Simulation summary

GdZrIr2H4 [Amm2] by r2SCAN → volume per atom 11.7 Å³ per atom
LuCuSn [F-43m] by phonons alone in PBEsol, at 300 K → electron mean free path at 300 K 22.5 nm
WMoC₂ [P6̄m2] by r2SCAN → E_f -0.17 eV per atom
Na₂Sb(AsF₆)F₆ [P312] by r2SCAN, of the electrons alone, at long wavelengths → optical index n 1.371, Δn 0.002